{"formula": "zincblende gallium(III) antimonide", "sg": "F-43m", "xc": "derived from HSE06, and from the study of doping limits (r²SCAN+rVV10, against HSE06's band edges)", "Fermi energy range ΔEF between the two doping limits [eV]": 1.84}
{"formula": "NbV5C3", "sg": "C2/m", "xc": "r²SCAN", "remark": "35% if the elements aren't told apart", "proportion of the equilibrium particle surface occupied by the dominant facet type [%]": 19}
{"formula": "MgSnN2", "sg": "Pna21", "case": "interstitial B", "xc": "r²SCAN", "remark": "may include the filling of a band", "binding energy for single-B insertion [eV]": -2.44}
{"formula": "Mn6ZnGaN2", "sg": "P4/mmm", "xc": "r²SCAN", "compression modulus [GPa]": 111}